Simulation summary

DFT (PBE) run on ordered Hf₀.₂₅Ti₀.₇₅Si [Pm, no. 6], +1.2% (001) biaxial strain finished: longest center-to-vertex distance in the Si coordination polyhedron = 2.855 Å, out-of-plane strain normal to (001) = -0.996 %
r2SCAN meta-GGA run on Sr₂HfPbO₆ [Fm3̄m, no. 225] finished: mean atomic volume = 14.5 Å^3/atom
r2SCAN meta-GGA run on Ag₂CuSn [P6̄m2, no. 187], at a pressure of 12 GPa finished: (V − V_0)/V_0 = -9.939 %
GW (G₀W₀@PBE) run on ordered Ga₀.₇₅Al₀.₂₅As [P3m1, no. 156], uniaxial strain ε = -1.5% along [0001] finished: calculated E_g = 1.28 eV; vs measured: Ga0.75Al0.25As (alloy, F-43m): band gap 1.81 eV (film, 300 K, direct, reflectivity)
DFT (PBE) run on ordered CuGa₀.₅Al₀.₅O₂ [P3̄m1, no. 164], keeping the Cu₂InAlO₄ lattice finished: avg. NN distance r_NN = 1.957 Å, average of the 6 shortest interatomic distances from the Ga site = 2.072 Å
DFT (PBEsol) run on Mo₂CoNiSi₂ [R3̄m, no. 166], +2% (0001) biaxial strain finished: DOS within ~0.2 eV of E_F = 0.598 states/eV per atom, total energy per atom referenced to zero strain = 9.393 meV per atom, ⟨σ_∥⟩ (tension positive) = 5.717 GPa
SevenNet-l3i5+D3(BJ) (machine-learned potential) run on Na₂GeO₂ [P2₁2₁2₁, no. 19] finished: lowest q = 0 optical phonon frequency ν_opt (minus sign if imaginary) = 58.97 cm⁻¹
PET-OMat-S (machine-learned potential) run on LaCrGe₃ [P6₃/mmc, no. 194], -3% (101̄0) biaxial strain finished: total energy per atom referenced to zero strain = 21.99 meV per atom, ⟨σ_∥⟩ (tension positive) = -6.540 GPa